DFT results

| formula | symmetry | functional | volume per atom [Å³/atom] |
|---|---|---|---|
| Hf₃TiSn₂C₂ | P3m1, No. 156 | r2SCAN | 16.7 |
| TlMoF₄ | C2/c, No. 15 | r²SCAN+U | 16.5 |
| Ti₃Co₂Ga₃ | P6̄2m, No. 189 | r2SCAN | 14.2 |
| BiTaTe₂ | P1, No. 1 | r²SCAN+rVV10 | 28.9 |
| CaCu6Zn6 | Immm | r2SCAN | 14.0 |
| C19H16ClRh | C2 | r²SCAN+rVV10 | 10.0 |
| NiPtO₄ | I4₁md, No. 109 | r²SCAN+U | 10.2 |
| Sc₂Sn₃Bi | I4₁/amd, No. 141 | r2SCAN | 24.7 |
| DyH₂Br | R3̄m, No. 166 | r²SCAN+rVV10 | 15.4 |
| BaCu₂Zn | Pmmn, No. 59 | r2SCAN | 22.4 |
| V₂Si | Pnma, No. 62 | r2SCAN | 12.9 |
| NaLiMnCl₆ | P312, No. 149 | r²SCAN+U | 22.7 |
| NbZnGa₂ | I4̄m2, No. 119 | r2SCAN | 15.6 |
| Pb2NiPuO8 | Cmmm | r²SCAN+U | 13.5 |
| Ti₃NbIn₂C₂ | P3m1, No. 156 | r2SCAN | 15.2 |
| Y₃Rh₂Cu | P3̄m1, No. 164 | r2SCAN | 20.2 |
| cobalt(III) phosphate | Pca2₁, No. 29 | r²SCAN+U | 14.9 |
| BiCo(PO4)2 | P-3m1 | r²SCAN+U | 12.4 |
| La2RhIrSn4 | Amm2 | r2SCAN | 25.0 |
| C₁₈H₆Ag₂N₁₄ | P2₁/c, No. 14 | r²SCAN+rVV10 | 11.8 |
| Sc₄Ga₃ | R3̄, No. 148 | r2SCAN | 19.5 |
| Mn3Ru4Ga | Pmmm | r2SCAN | 13.4 |
| RhZn₃Ga | P2₁3, No. 198 | r2SCAN | 14.2 |
| La3PtCu2In3 | P-62m | r2SCAN | 23.8 |